First-principles data

TiMo3N2 in Imm2 | r2SCAN | density of states within about 0.2 eV of the Fermi level 0.364 states/eV per atom